{"compound": "double perovskite cesium sodium scandium chloride", "experiment": "a = 10.488 Å (elpasolite (cubic K2NaAlF6 type), powder X-ray diffraction)", "method": "DFT-PBEsol", "density [g/cm³]": 3.221, "mean distance to the nearest neighbour [Å]": 2.739, "lattice constant a [Å]": 10.41, "mean distance from the Sc site to its 6 nearest neighbours [Å]": 2.470}
{"compound": "MoReS4", "space_group": "P-6m2", "method": "rev-vdW-DF2", "density [g/cm³]": 6.428, "mean distance to the nearest neighbour [Å]": 2.408, "lattice constant a [Å]": 3.174, "lattice constant c [Å]": 12.15, "mean distance from the S site to its 3 nearest neighbours [Å]": 2.408}
{"compound": "W4CoNi", "space_group": "R-3m, No. 166", "method": "DFT-PBEsol", "density [g/cm³]": 15.26, "mean distance to the nearest neighbour [Å]": 2.393, "lattice constant a [Å]": 4.212, "lattice constant c [Å]": 18.12, "mean distance from the Ni site to its 8 nearest neighbours [Å]": 2.487}
{"compound": "NbSiC2", "space_group": "P-4m2", "method": "DFT-PBE", "density [g/cm³]": 4.825, "mean distance to the nearest neighbour [Å]": 1.975, "lattice constant a [Å]": 3.218, "lattice constant c [Å]": 4.818, "mean distance from the Nb site to its 4 nearest neighbours [Å]": 2.089}